DFT results

crystal, system, method, remark, result
amorphous InGaZnO4 of low density (4.75 g/cm³), "Zn atom (bonded to 3 O; to 4 O without the defect; 3.00 Å from the defect) at an O vacancy (charge +2; the missing O was bonded to 2 Ga and 1 Zn; nearest metals Ga at 2.5 Å, Ga at 2.9 Å, Zn at 3.0 Å, Ga at 3.6 Å and In at 3.8 Å)", HSE06 on r2SCAN geometries, such values missed their lab check; a learned potential made the glass, ⁶⁷Zn quadrupole coupling constant (C_Q) 50.2 MHz
In-Zn-O in the amorphous phase (In:Zn at. ratio 1:1), "Zn atom (bonded to 4 O; 3.92 Å from the defect) at interstitial H (charge -1; as a hydroxyl; nearest metals In at 2.3 Å, In at 2.7 Å, Zn at 2.8 Å, In at 2.8 Å and Zn at 3.0 Å)", HSE06 on r2SCAN geometries, "such values missed their lab check; a learned potential made the glass; it may ionize in a larger cell; metals trap two of the electrons, and in HSE06 such forms are almost never as stable as charge +1; includes a lasting rearrangement of the glass", ⁶⁷Zn quadrupole coupling constant (C_Q) -29.6 MHz
amorphous indium gallium zinc oxide with an atomic ratio of In:Ga:Zn = 5:1:6, "Zn atom (bonded to 5 O at 2.02 to 2.22 Å), defect-free, melt-quenched sample 2", LAK on r2SCAN geometries, such values missed their lab check; a learned potential made the glass, ⁶⁷Zn quadrupole coupling constant (C_Q) 25.2 MHz
amorphous indium gallium zinc oxide with an atomic ratio of In:Ga:Zn = 5:1:3, "Zn atom (bonded to 4 O; 3.60 Å from the defect) at interstitial H (charge +1; as a hydroxyl; nearest metals In at 2.5 Å, In at 2.5 Å, In at 3.0 Å, In at 3.0 Å and In at 3.0 Å)", LAK on r2SCAN geometries, such values missed their lab check; a learned potential made the glass, ⁶⁷Zn quadrupole coupling constant (C_Q) -22.9 MHz
amorphous indium gallium zinc oxide with an atomic ratio of In:Ga:Zn = 1:1:4, "Zn atom (bonded to 4 O at 1.87 to 2.04 Å), defect-free, melt-quenched sample 3", r2SCAN with semicore states, "such values missed their lab check; a learned potential made the glass; the sign means little, as η is near 1", ⁶⁷Zn quadrupole coupling constant (C_Q) 20.0 MHz
amorphous indium gallium zinc oxide with an atomic ratio of In:Ga:Zn = 1:3:6, "Zn atom (bonded to 4 O; 3.36 Å from the defect) at an O vacancy (charge +2; the missing O was bonded to 4 Zn; nearest metals Zn at 2.2 Å, Zn at 2.3 Å, Zn at 2.5 Å, Zn at 2.6 Å and Zn at 2.7 Å)", HSE06 on r2SCAN geometries, such values missed their lab check; a learned potential made the glass, ⁶⁷Zn quadrupole coupling constant (C_Q) 21.3 MHz
amorphous indium gallium zinc oxide with an atomic ratio of In:Ga:Zn = 4:2:3, "Zn atom (bonded to 4 O; 3.69 Å from the defect) at an O vacancy holding one H (charge +1; as H on metal; the missing O was bonded to 1 In, 1 Ga and 2 Zn; nearest metals Zn at 1.8 Å, Zn at 2.1 Å, In at 2.5 Å, Ga at 2.9 Å and Zn at 3.4 Å)", LAK on r2SCAN geometries, such values missed their lab check; a learned potential made the glass, ⁶⁷Zn quadrupole coupling constant (C_Q) 25.4 MHz
amorphous indium gallium zinc oxide with an atomic ratio of In:Ga:Zn = 2:1:3, "Zn atom (neighbours O at 1.96, 1.99 and 2.08 Å; H at 1.61 Å; nearest metal Zn at 2.89 Å; 1.61 Å from the defect) at an O vacancy holding one H (charge -1; as H on metal; the missing O was bonded to 1 In and 2 Zn; nearest metals Zn at 1.9 Å, Zn at 2.2 Å, In at 2.4 Å, In at 2.8 Å and Zn at 3.1 Å)", LAK on r2SCAN geometries, "such values missed their lab check; a learned potential made the glass; it may ionize in a larger cell; metals trap two of the electrons, and in HSE06 such forms are almost never as stable as charge +1", ⁶⁷Zn quadrupole coupling constant (C_Q) 23.0 MHz; asymmetry parameter of the nuclear quadrupole interaction 0.79
amorphous indium gallium zinc oxide with an atomic ratio of In:Ga:Zn = 1:3:2, "Zn atom (bonded to 4 O at 1.95 to 2.05 Å), defect-free, melt-quenched sample 1", HSE06 on r2SCAN geometries, such values missed their lab check; a learned potential made the glass, ⁶⁷Zn quadrupole coupling constant (C_Q) 20.8 MHz
In-Zn-O in the amorphous phase (In:Zn at. ratio 1:2), "Zn atom (bonded to 4 O; 3.58 Å from the defect) at interstitial H (charge -1; as H on metal; nearest metals Zn at 1.6 Å, In at 2.0 Å, Zn at 2.3 Å, Zn at 2.8 Å and In at 3.3 Å)", r2SCAN meta-GGA, such values missed their lab check; a learned potential made the glass; usually not the lowest form at this charge, ⁶⁷Zn quadrupole coupling constant (C_Q) 23.5 MHz; asymmetry parameter of the nuclear quadrupole interaction 0.49
Ga-Zn-O in the amorphous phase (Ga:Zn at. ratio 1:2), "Zn atom (bonded to 4 O; to 5 O without the defect; 2.23 Å from the defect) at an O vacancy (charge 0; the missing O was bonded to 1 Ga and 2 Zn; nearest metals Zn at 1.4 Å, Ga at 1.5 Å, Zn at 2.2 Å, Ga at 3.2 Å and Ga at 3.5 Å)", r2SCAN meta-GGA, such values missed their lab check; a learned potential made the glass, ⁶⁷Zn quadrupole coupling constant (C_Q) 47.2 MHz; asymmetry parameter of the nuclear quadrupole interaction 0.41
Ga-Zn-O in the amorphous phase (Ga:Zn at. ratio 1:5), "Zn atom (bonded to 3 O; to 4 O without the defect; 2.53 Å from the defect) at an O vacancy (charge +2; the missing O was bonded to 1 Ga and 2 Zn; nearest metals Zn at 2.0 Å, Ga at 2.0 Å, Zn at 2.5 Å, Zn at 3.2 Å and Ga at 3.2 Å)", LAK on r2SCAN geometries, such values missed their lab check; a learned potential made the glass, ⁶⁷Zn quadrupole coupling constant (C_Q) 55.9 MHz
Ga-Zn-O in the amorphous phase (Ga:Zn at. ratio 2:1), "Zn atom (bonded to 4 O; 2.79 Å from the defect) at an O vacancy holding two H (charge 0; as two H on metals; the missing O was bonded to 3 Ga; nearest metals Ga at 1.9 Å, Ga at 2.0 Å, Ga at 2.4 Å, Ga at 3.3 Å and Ga at 3.4 Å)", HSE06 on r2SCAN geometries, such values missed their lab check; a learned potential made the glass, ⁶⁷Zn quadrupole coupling constant (C_Q) -14.1 MHz
In-Zn-O in the amorphous phase (In:Zn at. ratio 1:5), "Zn atom (bonded to 4 O at 1.87 to 2.01 Å), defect-free, melt-quenched sample 1", r2SCAN with semicore states, such values missed their lab check; a learned potential made the glass, ⁶⁷Zn quadrupole coupling constant (C_Q) -19.8 MHz
amorphous indium gallium zinc oxide with an atomic ratio of In:Ga:Zn = 2:2:1, "Zn atom (bonded to 4 O at 1.87 to 2.12 Å), defect-free, melt-quenched sample 7", r2SCAN meta-GGA, such values missed their lab check; a learned potential made the glass, ⁶⁷Zn quadrupole coupling constant (C_Q) 27.9 MHz; asymmetry parameter of the nuclear quadrupole interaction 0.74
amorphous indium gallium zinc oxide with an atomic ratio of In:Ga:Zn = 3:1:1, "Zn atom (bonded to 4 O; 2.64 Å from the defect) at an O vacancy (charge 0; the missing O was bonded to 1 In and 2 Ga; nearest metals Ga at 1.6 Å, In at 1.7 Å, Ga at 2.4 Å, Zn at 2.6 Å and In at 3.4 Å)", r2SCAN meta-GGA, such values missed their lab check; a learned potential made the glass, ⁶⁷Zn quadrupole coupling constant (C_Q) -14.9 MHz; asymmetry parameter of the nuclear quadrupole interaction 0.79
In-Zn-O in the amorphous phase (In:Zn at. ratio 1:3), "Zn atom (bonded to 4 O at 1.92 to 2.05 Å) (the lower in coupling of 2 such), defect-free, melt-quenched sample 2", HSE06 on r2SCAN geometries, such values missed their lab check; a learned potential made the glass, ⁶⁷Zn quadrupole coupling constant (C_Q) -16.5 MHz
amorphous indium gallium zinc oxide with an atomic ratio of In:Ga:Zn = 2:1:1, "Zn atom (bonded to 4 O at 1.94 to 2.07 Å), defect-free, melt-quenched sample 4", LAK on r2SCAN geometries, such values missed their lab check; a learned potential made the glass, ⁶⁷Zn quadrupole coupling constant (C_Q) -20.0 MHz
amorphous indium gallium zinc oxide with an atomic ratio of In:Ga:Zn = 2:1:2, "Zn atom (bonded to 3 O; 2.88 Å from the defect) at an O vacancy (charge 0; the missing O was bonded to 1 In, 1 Ga and 1 Zn; nearest metals Zn at 1.7 Å, In at 1.8 Å, Ga at 2.4 Å, Zn at 2.9 Å and In at 3.2 Å)", LAK on r2SCAN geometries, such values missed their lab check; a learned potential made the glass, ⁶⁷Zn quadrupole coupling constant (C_Q) 49.9 MHz
amorphous indium gallium zinc oxide with an atomic ratio of In:Ga:Zn = 1:4:1, "Zn atom (bonded to 4 O at 1.92 to 2.28 Å), defect-free, melt-quenched sample 1", r2SCAN with semicore states, such values missed their lab check; a learned potential made the glass, ⁶⁷Zn quadrupole coupling constant (C_Q) 34.7 MHz
amorphous In-Ga-Zn oxide (In:Ga:Zn = 3:1:2), "Zn atom (bonded to 4 O; 3.68 Å from the defect) at interstitial H (charge -1; as H on metal; nearest metals Zn at 1.7 Å, Zn at 1.7 Å, In at 3.0 Å, In at 3.2 Å and Ga at 3.3 Å)", HSE06 on r2SCAN geometries, such values missed their lab check; a learned potential made the glass; the structure isn't a minimum in HSE06; usually not the lowest form at this charge; includes a lasting rearrangement of the glass, ⁶⁷Zn quadrupole coupling constant (C_Q) -14.1 MHz